Computed values

1. HfN (space group P63/mmc), neutral N vacancy, 36-atom cell, N-rich: SCAN (remark: doubtful: it includes the strain energy of another functional's geometry) formation energy 3.89 eV
2. Ge2Si4C (space group Cm), Mg substituting for Si (site 1 of 8), 1 in 16: r²SCAN electronic density of states near the Fermi level (within about 0.4 eV) 0.115 states/eV per atom
3. RuO2 (001) (space group P4_2/mnm, #136), film thickness 10.8 Å: SevenNet-l3i5 (machine-learned potential) surface energy 2.05 J/m^2
4. ordered InSe0.5S0.5 (space group R3m, #160), 2D sheet, 1L: LDA (remark: doubtful) valence band maximum below the vacuum level 6.30 eV
5. ordered Hg0.5Zn0.5S0.5Se0.5 (11-20) (space group P3m1, #156), film thickness 8.0 Å: HSE06 valence band maximum below the vacuum level 6.19 eV
6. CsCl-type AgY (110), film thickness 15.2 Å: r²SCAN surface energy 1.08 J/m^2
7. S (space group C2): HSE06@PBE calculated E_gap 2.74 eV; vs measured: S (Fddd): band gap 2.65 eV (direct)
8. NiV2O6 (space group C2/m, #12), 2D sheet, 1L: rev-vdW-DF2 largest atomic spin magnetic moment 1.463 μ_B